Calculated properties

[r2SCAN+rVV10] orthorhombic ZrAg₂Fr₂Se₄ (C222, no. 21): energy offset between the first and second valence bands = 0.09 eV
[r2SCAN meta-GGA] tetragonal GaZn₂RhSr (P4/mmm, no. 123): average Bader volume per Sr atom = 20.9 Å3, average Bader volume per Rh atom = 23.1 Å3, average Bader volume per Zn atom = 21.3 Å3, average Bader volume per Ga atom = 23.0 Å3